As4 Ba1 Ca1 Mg4 (No. 10), (001) in-plane biaxial strain of -0.8% | PBEsol | strain energy: 1.066 meV atom⁻¹ | average in-plane stress (tensile positive): -0.848 GPa
Hf1 Mo1 S4, atomically thin sheet, at the lattice parameters of TiMoS4 | r²SCAN | DOS within ~0.2 eV of E_F: 0.468 states/eV per atom
Cd1 La2 Mo1 O6 (No. 148), (0001) in-plane biaxial strain of -2% | PBEsol | lattice constant a: 5.800 Å | c: 13.83 Å | density: 7.198 g/cm³ | mean nearest-neighbour (NN) spacing: 2.087 Å | shortest La–neighbor distance in the first coordination shell: 2.317 Å | maximum first-shell bond length around lanthanum: 2.317 Å
Au1 Zn1 (No. 194) | PBEsol | lowest q = 0 optical phonon frequency ν_opt (minus sign if imaginary): 82.33 cm⁻¹
Ba1 O2 Sn1 Te1 (No. 123) | PBEsol | density: 6.328 g/cm³ | mean nearest-neighbour (NN) spacing: 2.512 Å | lattice constant a: 4.435 Å | c: 5.544 Å | mean Te-site bond distance (CN = 2): 2.772 Å
Al2 As1 Sb1 (No. 160), -4.5% [0001] uniaxial strain | PBEsol | avg. transverse strain ε_T: 1.107 %
Mo1 S4 Sn1 (No. 187), +1.5% [0001] uniaxial strain | HSE06@PBE | calculated minimum direct band gap: 1.532 eV
ReSSe (P-6m2) | PBE+D3(BJ) | volume per atom: 17.7 Å3/atom
Hf3TiN4 (Pm-3m), +1.2% uniaxial strain along [111] | PBEsol | volume per atom: 11.0 Å3/atom
Ni1 O6 Zn5 (No. 156), (0001) in-plane biaxial strain of -2% | CHGNet 0.3.0 (machine-learned potential) | strain energy: 5.031 meV atom⁻¹ | average in-plane stress (tensile positive): -3.253 GPa
Cl1 Cu3 S3 Te1 (No. 160), (10-10) in-plane biaxial strain of -1.6% | PBE | strain energy: 3.350 meV atom⁻¹ | average in-plane stress (tensile positive): -1.528 GPa
H1 Se1 (No. 92) | LDA | incompressibility: 21 GPa